Calculated properties

According to r²SCAN, layered MoLiO2 in R-3m (metal: Li) has a reduction limit V_red (vs. Li) of 1.66 V, a gravimetric lithium storage capacity in the initial reduction step of 50 mAh/g, an oxidation potential vs. Li metal of 2.09 V and a gravimetric capacity from lithium released in the initial oxidation step of 199 mAh/g.